DFT (PBEsol) gives hexagonal Cr4AuGeC2 [#187] a unit-cell edge length a of 2.878 Å, a lattice parameter c of 12.43 Å, a density of 9.344 g/cm³, an average nearest-neighbor distance of 2.124 Å and a shortest nearest-neighbor distance of 1.927 Å.
hybrid DFT (HSE06) gives a neutral missing O atom (site 4 of 4) in tetragonal Cs2V5O13 [#107] (40-atom host supercell) (remark: doubtful) a calculated max. energy gap near E_F of 2.174 eV.
DFT (r2SCAN) predicts that a Cd-on-Mg substitution (20-fold site) in monoclinic MgNi3 [#12] (substitution level 1/9) has a unit-cell edge length a of 8.195 Å, a b lattice parameter of 4.733 Å, a lattice parameter c of 8.271 Å, a mean dopant-site bond length (CN = 20) of 3.003 Å and a volume change per atom of 0.232 %.
DFT (r2SCAN) predicts that a neutral missing As atom (site 4 of 6) in monoclinic In8PAs6Sb [#8] (32-atom host supercell) has an average outward displacement of the defect's nearest neighbors of -0.132 Å and a max. displacement of host atoms of 0.681 Å.
hybrid DFT (HSE06) gives a (11-20)-oriented rhombohedral YNi4Ga2Al surface [#166] (film thickness 10.0 Å) a mean density of states in a window of roughly ±0.2 eV centred on E_F of 0.396 states/eV per atom.
hybrid DFT (HSE06) gives a (100)-oriented orthorhombic In4GaAs2Sb3 surface [#44] (film thickness 8.9 Å) a calculated band gap of 1.20 eV.
r2SCAN+D3(BJ) predicts that a free-standing 2D crystal of monoclinic SnTeS4 [#12] (5-layer-thick film) has a directional harmonic mean hole mass ⟨1/m_h*⟩⁻¹ of 0.523 m₀.
r2SCAN+rVV10 gives a Cr-on-Cu substitution (4-fold site) in alpha-copper(II) orthovanadate [#2] (substitution level 1/6) (remark: doubtful: the moment doesn't fit the electron count, so bands are partly filled on this k-mesh) a net spin magnetic moment per cell of 8.89 μ_B and a maximum atom-resolved spin moment of 3.093 μ_B.